zinc telluride (space group F4̄3m, #216), V_Zn, net charge -2 per defect, number density 1 x 10^20/cm^3, scattering by free charge carriers excluded
functional: PBEsol (partly with r2SCAN force constants) + T-matrix and Boltzmann transport
remark: the same calculation in r2SCAN missed its lab check on dopants that give free carriers; the defect's scattering is probably a little low; a lower structure may have been missed; this charge state may not be the stable one
lattice contribution to thermal conductivity at 300 K including boundary scattering with L_b = 20 nm: 2.19 W m⁻¹ K⁻¹
lattice contribution to thermal conductivity at 300 K including boundary scattering with L_b = 100 nm: 3.98 W m⁻¹ K⁻¹
lattice contribution to thermal conductivity at 300 K including boundary scattering with L_b = 1000 nm: 7.23 W m⁻¹ K⁻¹

beta-gallium oxide, Rh_Ga defect, octahedral Ga site, neutral charge state, defect concentration 1 × 10²⁰ cm⁻³, lattice parameters b < c < a
functional: PBEsol (partly with r2SCAN force constants) + T-matrix and Boltzmann transport
remark: the same calculation in r2SCAN missed its lab check
κ_L along a at 300 K: 12.3 W m⁻¹ K⁻¹
b-axis lattice thermal conductivity κ_lat at 300 K: 20.5 W m⁻¹ K⁻¹
lattice thermal conductivity perpendicular to the ab plane at 300 K: 16.2 W m⁻¹ K⁻¹

boron nitride (space group F4̄3m, #216), Siᵢ defect, net charge +2 per defect, number density 1 x 10^20/cm^3, scattering by free charge carriers excluded
functional: r2SCAN + T-matrix and Boltzmann transport
remark: this method missed its lab check on dopants that give free carriers; the defect's scattering is probably a little low
lattice contribution to thermal conductivity at 300 K including boundary scattering with L_b = 20 nm: 47.6 W m⁻¹ K⁻¹
lattice contribution to thermal conductivity at 300 K including boundary scattering with L_b = 100 nm: 95.7 W m⁻¹ K⁻¹
lattice contribution to thermal conductivity at 300 K including boundary scattering with L_b = 1000 nm: 138 W m⁻¹ K⁻¹

monoclinic hafnium oxide, As_O defect, mean over crystal directions, net defect charge +1, arsenic displaced on relaxation to a quasi-interstitial position by the empty threefold oxygen site, scattering by free electrons and holes omitted
functional: r2SCAN + T-matrix and Boltzmann transport
remark: this method missed its lab check on dopants that give free carriers; the defect's scattering is probably a little low; the host's anharmonic force constants fit less well than usual
lattice heat conductivity for 1 × 10¹⁷ defects per cubic centimetre at 300 K: 13.0 W m⁻¹ K⁻¹
κ_lat(300 K) at a defect concentration of 1×10¹⁸ cm⁻³: 13.0 W m⁻¹ K⁻¹
κ_L at 300 K with 1 × 10¹⁹ defects/cm³: 12.4 W m⁻¹ K⁻¹
κ_latt(300 K) at a defect concentration of 1×10²⁰ cm⁻³: 9.31 W m⁻¹ K⁻¹
300 K lattice thermal conductivity at a defect density of 1E21 cm-3: 4.46 W m⁻¹ K⁻¹

β-Si3N4 (space group P63/m), S on N's site, 2c (on the threefold axis) N site, charge -1, no free-carrier scattering, averaged over directions
functional: PBEsol (partly with r2SCAN force constants) + T-matrix and Boltzmann transport
remark: the same calculation in r2SCAN missed its lab check on dopants that give free carriers; the defect's scattering is probably a little low; this method makes the pure crystal's conductivity far too high
lattice heat conductivity for 1 × 10¹⁷ defects per cubic centimetre at 300 K: 163 W m⁻¹ K⁻¹
κ_lat(300 K) at a defect concentration of 1×10¹⁸ cm⁻³: 160 W m⁻¹ K⁻¹
κ_L at 300 K with 1 × 10¹⁹ defects/cm³: 141 W m⁻¹ K⁻¹
κ_latt(300 K) at a defect concentration of 1×10²⁰ cm⁻³: 83.3 W m⁻¹ K⁻¹
300 K lattice thermal conductivity at a defect density of 1E21 cm-3: 33.8 W m⁻¹ K⁻¹

α-alumina, Cᵢ defect, -2 charge state, 1 × 10²⁰ defects per cm³, excluding scattering by free carriers, isotropic average
functional: HSE06 (partly with r2SCAN force constants) + T-matrix and Boltzmann transport
remark: the same calculation in r2SCAN missed its lab check on dopants that give free carriers; the defect's scattering is probably a little low
lattice contribution to thermal conductivity at 300 K including boundary scattering with L_b = 20 nm: 10.0 W m⁻¹ K⁻¹
lattice contribution to thermal conductivity at 300 K including boundary scattering with L_b = 100 nm: 15.1 W m⁻¹ K⁻¹
lattice contribution to thermal conductivity at 300 K including boundary scattering with L_b = 1000 nm: 21.6 W m⁻¹ K⁻¹

α-gallium nitride, Taᵢ defect, +3 charge state, excluding phonon scattering by free carriers, isotropic average
functional: r2SCAN + T-matrix and Boltzmann transport
remark: this method missed its lab check on dopants that give free carriers; the defect's scattering is probably a little low; rough, as it's largely extrapolated to long waves
300 K lattice thermal conductivity at a defect density of 1E21 cm-3: 13.2 W m⁻¹ K⁻¹

3C-silicon carbide (space group F4̄3m, #216), Y_Si defect, charge-neutral paramagnetic centers with 1 unpaired electron, N_def = 1×10^20 cm^-3
functional: r2SCAN + T-matrix and Boltzmann transport
remark: this method missed its lab check; leaves out scattering by the defect's spin or reorientation; may not be converged in the phonon mesh
lattice thermal conductivity κ_L at 300 K in the mass-only approximation for defect scattering: 240 W m⁻¹ K⁻¹
phonon thermal conductivity at 300 K with defect-induced force-constant changes but no mass difference: 219 W m⁻¹ K⁻¹

indium gallium zinc oxide (space group R3m, #160), As_O defect, uncharged defect, 1 unpaired electron, oxygen position with 1 Ga and 3 Zn in the first shell, ordered lattice, mean over crystal directions
functional: HSE06 (partly with r2SCAN force constants) + T-matrix and Boltzmann transport
remark: the same calculation in r2SCAN missed its lab check; leaves out scattering by the defect's spin or reorientation; rough, as it's largely extrapolated to long waves; the real, disordered material conducts heat much less well
300 K lattice thermal conductivity at a defect density of 1E21 cm-3: 6.15 W m⁻¹ K⁻¹

MgO (space group Fm-3m), Pd on Mg's site, charge +2, no free-carrier scattering, 1e20 defects/cm³
functional: HSE06 (partly with r2SCAN force constants) + T-matrix and Boltzmann transport
remark: the same calculation in r2SCAN missed its lab check on dopants that give free carriers; the defect's scattering is probably a little low
phonon thermal conductivity at 300 K with defect-induced force-constant changes but no mass difference: 47.8 W m⁻¹ K⁻¹

ZnO, K at the Zn position, q = -1, defect density 1×10²⁰ cm⁻³, without phonon-carrier scattering, orientational average
functional: r2SCAN + T-matrix and Boltzmann transport
remark: this method missed its lab check on dopants that give free carriers; the defect's scattering is probably a little low
lattice contribution to thermal conductivity at 300 K including boundary scattering with L_b = 20 nm: 9.08 W m⁻¹ K⁻¹
lattice contribution to thermal conductivity at 300 K including boundary scattering with L_b = 100 nm: 15.6 W m⁻¹ K⁻¹
lattice contribution to thermal conductivity at 300 K including boundary scattering with L_b = 1000 nm: 22.7 W m⁻¹ K⁻¹

zinc-blende boron phosphide, H_P defect, charge state -1, 1 unpaired electron, off-center H, free-carrier scattering neglected, defect concentration 1×10²⁰ cm⁻³
functional: PBEsol (partly with r2SCAN force constants) + T-matrix and Boltzmann transport
remark: the same calculation in r2SCAN missed its lab check on dopants that give free carriers; leaves out scattering by the defect's spin or reorientation; from a small supercell, whose images affect the defect strongly
lattice thermal conductivity κ_L at 300 K in the mass-only approximation for defect scattering: 336 W m⁻¹ K⁻¹
phonon thermal conductivity at 300 K with defect-induced force-constant changes but no mass difference: 114 W m⁻¹ K⁻¹

wurtzite indium nitride, Oᵢ defect, charge state +1, 1 unpaired electron, free-carrier scattering neglected, defect concentration 1×10²⁰ cm⁻³, directionally averaged
functional: HSE06 (partly with r2SCAN force constants) + T-matrix and Boltzmann transport
remark: the same calculation in r2SCAN missed its lab check on dopants that give free carriers; the defect's scattering is probably a little low; leaves out scattering by the defect's spin or reorientation; from a small supercell, whose images affect the defect strongly; rough, as an atom is too loosely held to be harmonic
lattice thermal conductivity at 300 K with defect scattering from force-constant changes only (defect mass neglected): 69.1 W m⁻¹ K⁻¹

wurtzite aluminum nitride, Ni_Al defect, charge state -1, 2 unpaired electrons, free-carrier scattering neglected, defect concentration 1 × 10²⁰ cm⁻³
functional: PBEsol (partly with r2SCAN force constants) + T-matrix and Boltzmann transport
remark: the same calculation in r2SCAN missed its lab check on dopants that give free carriers; the defect's scattering is probably a little low; leaves out scattering by the defect's spin or reorientation; from a small supercell, whose images affect the defect strongly; sensitive to a small gap between the defect's levels
in-plane (⊥ c) lattice thermal conductivity at 300 K: 120 W m⁻¹ K⁻¹
lattice thermal conductivity along the c axis at 300 K: 125 W m⁻¹ K⁻¹

zinc-blende ZnSe, Sb_Se defect, charge state -1, free-carrier scattering neglected
functional: r2SCAN + T-matrix and Boltzmann transport
remark: this method missed its lab check on dopants that give free carriers; the defect's scattering is probably a little low; the change in the bonds probably reaches beyond the atoms calculated
lattice heat conductivity for 1 × 10¹⁷ defects per cubic centimetre at 300 K: 18.2 W m⁻¹ K⁻¹
κ_lat(300 K) at a defect concentration of 1×10¹⁸ cm⁻³: 18.1 W m⁻¹ K⁻¹
κ_L at 300 K with 1 × 10¹⁹ defects/cm³: 17.8 W m⁻¹ K⁻¹
κ_latt(300 K) at a defect concentration of 1×10²⁰ cm⁻³: 15.6 W m⁻¹ K⁻¹
300 K lattice thermal conductivity at a defect density of 1E21 cm-3: 9.61 W m⁻¹ K⁻¹

bixbyite indium oxide (space group Ia3̄, #206), Li_In defect, C2-symmetric In site, q = +1, 1 unpaired electron(s), no free-carrier scattering, 1×10²⁰ cm⁻³
functional: PBEsol (partly with r2SCAN force constants) + T-matrix and Boltzmann transport
remark: the same calculation in r2SCAN missed its lab check on dopants that give free carriers; leaves out scattering by the defect's spin or reorientation
lattice thermal conductivity κ_L at 300 K in the mass-only approximation for defect scattering: 12.2 W m⁻¹ K⁻¹

zinc-blende GaP (space group F-43m), interstitial C, charge +1, 1 unpaired electron, no free-carrier scattering
functional: PBEsol (partly with r2SCAN force constants) + T-matrix and Boltzmann transport
remark: the same calculation in r2SCAN missed its lab check on dopants that give free carriers; the defect's scattering is probably a little low; leaves out scattering by the defect's spin or reorientation; from a small supercell, whose images affect the defect strongly
lattice heat conductivity for 1 × 10¹⁷ defects per cubic centimetre at 300 K: 96.0 W m⁻¹ K⁻¹
κ_lat(300 K) at a defect concentration of 1×10¹⁸ cm⁻³: 89.5 W m⁻¹ K⁻¹
κ_L at 300 K with 1 × 10¹⁹ defects/cm³: 64.5 W m⁻¹ K⁻¹
κ_latt(300 K) at a defect concentration of 1×10²⁰ cm⁻³: 31.9 W m⁻¹ K⁻¹
300 K lattice thermal conductivity at a defect density of 1E21 cm-3: 13.0 W m⁻¹ K⁻¹

zinc-blende GeSi (space group F-43m), Co on Si's site, ordered model, neutral, 1 unpaired electron, 1e20 defects/cm³
functional: HSE06 (partly with r2SCAN force constants) + T-matrix and Boltzmann transport
remark: the same calculation in r2SCAN missed its lab check; leaves out scattering by the defect's spin or reorientation; rough, as its electronic state depends on the k-points; the real, disordered material conducts heat much less well
lattice contribution to thermal conductivity at 300 K including boundary scattering with L_b = 20 nm: 7.05 W m⁻¹ K⁻¹
lattice contribution to thermal conductivity at 300 K including boundary scattering with L_b = 100 nm: 12.7 W m⁻¹ K⁻¹
lattice contribution to thermal conductivity at 300 K including boundary scattering with L_b = 1000 nm: 18.9 W m⁻¹ K⁻¹

zinc-blende AlP (space group F-43m), interstitial Zn, charge +2, no free-carrier scattering
functional: PBEsol (partly with r2SCAN force constants) + T-matrix and Boltzmann transport
remark: the same calculation in r2SCAN missed its lab check on dopants that give free carriers; the defect's scattering is probably a little low
lattice heat conductivity for 1 × 10¹⁷ defects per cubic centimetre at 300 K: 82.4 W m⁻¹ K⁻¹
κ_lat(300 K) at a defect concentration of 1×10¹⁸ cm⁻³: 80.7 W m⁻¹ K⁻¹
κ_L at 300 K with 1 × 10¹⁹ defects/cm³: 68.6 W m⁻¹ K⁻¹
κ_latt(300 K) at a defect concentration of 1×10²⁰ cm⁻³: 38.2 W m⁻¹ K⁻¹
300 K lattice thermal conductivity at a defect density of 1E21 cm-3: 14.8 W m⁻¹ K⁻¹

monoclinic zirconia, Si_Zr defect, neutral, off-centre Si, 1×10²⁰ defects cm⁻³, axes labelled a < b < c
functional: r2SCAN + T-matrix and Boltzmann transport
remark: this method missed its lab check; the host's anharmonic force constants fit less well than usual
κ_L along a at 300 K: 8.46 W m⁻¹ K⁻¹
b-axis lattice thermal conductivity κ_lat at 300 K: 9.70 W m⁻¹ K⁻¹
lattice thermal conductivity perpendicular to the ab plane at 300 K: 7.58 W m⁻¹ K⁻¹

diamond-cubic germanium (space group Fd3̄m, #227), Sr_Ge defect, q = -2, Sr displaced from the lattice site on relaxation, similar to a vacancy–interstitial complex, without phonon–carrier scattering
functional: HSE06 (partly with r2SCAN force constants) + T-matrix and Boltzmann transport
remark: the same calculation in r2SCAN missed its lab check on dopants that give free carriers; rough, as it's largely extrapolated to long waves; from a small supercell, whose images affect the defect strongly; rough, as an atom is too loosely held to be harmonic
300 K lattice thermal conductivity at a defect density of 1E21 cm-3: 5.64 W m⁻¹ K⁻¹

diamond cubic silicon, Bᵢ defect, net charge -1 per defect, number density 1 x 10^20/cm^3, scattering by free charge carriers excluded
functional: r2SCAN + T-matrix and Boltzmann transport
remark: this method missed its lab check on dopants that give free carriers; rough, as its electronic state depends on the k-points
lattice contribution to thermal conductivity at 300 K including boundary scattering with L_b = 20 nm: 12.4 W m⁻¹ K⁻¹
lattice contribution to thermal conductivity at 300 K including boundary scattering with L_b = 100 nm: 22.7 W m⁻¹ K⁻¹
lattice contribution to thermal conductivity at 300 K including boundary scattering with L_b = 1000 nm: 35.5 W m⁻¹ K⁻¹

cubic gallium arsenide, Ti_Ga defect, charge state -1, 2 unpaired electrons, free-carrier scattering neglected, defect concentration 1 × 10²⁰ cm⁻³
functional: HSE06 (partly with r2SCAN force constants) + T-matrix and Boltzmann transport
remark: the same calculation in r2SCAN missed its lab check on dopants that give free carriers; leaves out scattering by the defect's spin or reorientation; from a small supercell, whose images affect the defect strongly
lattice thermal conductivity κ_L at 300 K in the mass-only approximation for defect scattering: 44.0 W m⁻¹ K⁻¹

rutile tin dioxide, La_Sn defect, -1 charge state, 1 × 10²⁰ defects per cm³, excluding scattering by free carriers, isotropic average
functional: r2SCAN + T-matrix and Boltzmann transport
remark: this method missed its lab check on dopants that give free carriers
lattice thermal conductivity κ_L at 300 K in the mass-only approximation for defect scattering: 46.5 W m⁻¹ K⁻¹

zinc-blende indium phosphide, Sr_In defect, charge state -1, free-carrier scattering neglected
functional: r2SCAN + T-matrix and Boltzmann transport
remark: this method missed its lab check on dopants that give free carriers; the defect's scattering is probably a little low
lattice heat conductivity for 1 × 10¹⁷ defects per cubic centimetre at 300 K: 63.0 W m⁻¹ K⁻¹
κ_lat(300 K) at a defect concentration of 1×10¹⁸ cm⁻³: 56.1 W m⁻¹ K⁻¹
κ_L at 300 K with 1 × 10¹⁹ defects/cm³: 39.2 W m⁻¹ K⁻¹
κ_latt(300 K) at a defect concentration of 1×10²⁰ cm⁻³: 20.9 W m⁻¹ K⁻¹
300 K lattice thermal conductivity at a defect density of 1E21 cm-3: 8.90 W m⁻¹ K⁻¹